Simulation summary

Crystal, Symmetry, System, Method, Electron affinity [eV], measured
GeTe, P4/m, "(110) face, 13.8-Å-thick slab", HISS, 4.4, "GeTe (R3m): electron affinity 4.2 eV (2e+20 carriers per cm³, from Al-Al2O3-GeTe junction, tunnelling)"